monoclinic YThSi2(001) surface in C2/c, #15 | r²SCAN (remark: on (001)) | barrier to splitting gaseous N2 in r2SCAN 0.00 eV
κ-Co3AlC in Pm-3m | r²SCAN | largest atomic moment 0.99 μB | magnetisation 0.65 T | size of the spin polarisation at Fermi level 5 % | lead of parallel spins over the best other order 19.3 meV per magnetic atom
cubic Rb3SbTe3 in P2_13, #198 | r2SCAN+rVV10 | net moment 0.00 μB per atom
Mg3Si2Te6 in P-31c | r2SCAN+rVV10 | energy of formation -0.62 eV per atom
RbTm5TeS7 in Cm | r2SCAN+rVV10 | density 5.81 g/cm³ | energy above competing phases 22 meV/atom
triclinic In8Ge6O20(BO4)(PO4) in P1, #1 | r²SCAN | energy of formation -1.90 eV per atom
Y6PtCu23Zn6 in P3m1, (10-12) surface | GGA-PBEsol | surface energy 1.61 J/m²
Al3Mo8N16 in P2/m | r²SCAN | volume 10.7 Å³ per atom
monoclinic CaLu2ZrSeS5 in Cm, #8 | r²SCAN | density 4.72 g/cm³ | energy above competing phases 3 meV/atom | cohesive energy 5.54 eV/atom
tetragonal Y8ZrN11(001) surface in P4/mmm, #123 | r²SCAN | surface energy 0.28 J/m²
GdBi15Te16Se16 in P1 | r2SCAN+rVV10 | bulk modulus 31 GPa
hexagonal In2PbP2 in P6_3/mmc, #194 | r2SCAN+rVV10 | net moment 0.00 μB per atom
Cu6GaGe in P4/mmm | r²SCAN | volume 12.2 Å³ per atom
trigonal ZrMo3O8 in P3m1, #156 | r²SCAN | energy of formation -2.48 eV per atom
tetragonal Ti4CuAu3 in P4mm, #99 | r²SCAN | volume 16.2 Å³ per atom
MgPt4Ga in I4/mmm, (118) surface | r²SCAN | surface energy 1.42 J/m²
rhombohedral LaRhO3 in R-3c, #167, treated as non-magnetic | HSE | energy of formation -2.28 eV per atom
orthorhombic BaSc2Te4 in Pnma, #62 | an optimally tuned hybrid (PBE-based) | tuned share of exact exchange at short range 38.3 % | spread of the Wannier function that it's tuned on 3.46 Å²
orthorhombic LaPaO4 in Pbcm, #57 | HSE | theoretical least direct gap 4.70 eV
hexagonal KNbTe2 in P-6m2, #187 | r2SCAN+rVV10 | density 5.77 g/cm³ | cohesive energy 3.97 eV/atom
Na2SiS3 in Cmc21 | r²SCAN | density 1.97 g/cm³ | energy above competing phases 32 meV/atom | cohesive energy 3.78 eV/atom
Al2CO in Pna21, (011) surface | r²SCAN (remark: may be polar) | surface energy 2.00 J/m²
orthorhombic WIr8Tl in Cmcm, #63 | r²SCAN | elongation of the equilibrium shape 1.06 | flatness of the equilibrium shape 8.59 | share of the equilibrium shape on its main form of face 83 % | mean surface energy of the equilibrium shape 0.64 J/m² | sphericity of the equilibrium shape 0.47
trigonal Cs3Ti8O8N4 in P-3m1, #164 | r²SCAN | bulk modulus 130 GPa
triclinic GdHf6TaO16 in P1, #1 | r²SCAN | bulk modulus 148 GPa
Ca2Pd3O5 in Cccm | r²SCAN | density 6.65 g/cm³ | energy above competing phases 54 meV/atom | cohesive energy 4.74 eV/atom
Mg8HfSi7F48 in R-3 | r²SCAN | volume 11.6 Å³ per atom
tetragonal LiInTe in P4/nmm, #129 | r2SCAN+rVV10 | density 5.10 g/cm³ | energy above competing phases 138 meV/atom | cohesive energy 2.86 eV/atom
KSr4P2I3 in Immm, Te on I's site | the study of a defect (r2SCAN, against HSE06's band edges, with one trapped carrier's self-interaction removed) | peak energy of the acceptor's emission 1.44 eV | defect's formation energy in mid-gap, under the growth that favours it 0.07 eV
Ca9Mo2O9 in I4/mmm | r²SCAN | energy of formation -2.79 eV per atom
Ag4Cd2Al3 in Amm2, (111) surface | r²SCAN | surface energy 0.71 J/m²
V5MnBeSi in Pmm2 | r²SCAN | density 5.87 g/cm³ | energy above competing phases 113 meV/atom | cohesive energy 4.64 eV/atom | states at Fermi level 1.25 per eV per atom